compound, case, method, remark, result
Sb_Ta substitutional defect in amorphous Ta4N, averaged over the different sites, r2SCAN meta-GGA, not checked against measurements; a learned potential made the glass; some hops differ from the host atom's; only 2 sites gave a value; sites were chosen for an easy hop of the host's atom, attractive interaction energy with a neighbouring Ta vacancy (negative if repulsive) 0.28 eV
Ga_Ta substitutional defect in amorphous TaC, averaged over the different sites, PBEsol on r²SCAN geometries, not checked against measurements; a learned potential made the glass; some hops differ from the host atom's; some hops don't start from their lowest state; sites were chosen for an easy hop of the host's atom, attractive interaction energy with a neighbouring Ta vacancy (negative if repulsive) 0.66 eV
Y_Ta substitutional defect in amorphous Ta39Al14N47, averaged over the different sites, PBEsol on r²SCAN geometries, not checked against measurements; a learned potential made the glass; some hops don't start from their lowest state; sites were chosen for an easy hop of the host's atom, attractive interaction energy with a neighbouring Ta vacancy (negative if repulsive) 0.18 eV; E_m into a neighbouring V_Ta 0.88 eV; activation energy of the vacancy hop relative to that of Ta itself (difference in barriers minus vacancy binding) -1.09 eV
B_Ta substitutional defect in amorphous Ta4N5, averaged over the different sites, r2SCAN meta-GGA, not checked against measurements; a learned potential made the glass; some hops differ from the host atom's; only 1 site gave a value; sites were chosen for an easy hop of the host's atom, attractive interaction energy with a neighbouring Ta vacancy (negative if repulsive) 0.26 eV; activation energy of the vacancy hop relative to that of Ta itself (difference in barriers minus vacancy binding) -0.29 eV